Computed values

a-InGaZnO4 model prepared by cooling at 3 K/ps, O atom (bonded to 2 In and 1 Zn; 2.15 Å from the defect) at interstitial H (charge +1; as a hydroxyl; nearest metals Zn at 2.4 Å, Zn at 2.5 Å, In at 2.6 Å, In at 2.8 Å and Ga at 3.3 Å) / r²SCAN (remark: such values missed their lab check; a learned potential made the glass) / ¹⁷O quadrupolar coupling constant C_Q 6.00 MHz / quadrupolar asymmetry 0.35